Computed values

| crystal | method | remark | specific resistance [fΩ m²] | mean electron reflection probability (incident from the (670) grain) [%] | mean electron reflection probability (incident from the (9-20) grain) [%] | Landauer conductance per area [×10¹⁵ S/m²] |
|---|---|---|---|---|---|---|
| the Σ5 (670)/(9-20)[001] asymmetric tilt grain boundary in fcc Al | r2SCAN + Landauer transport | this method missed its lab check | 0.442 | 36.6 | 40.1 | 0.8676 |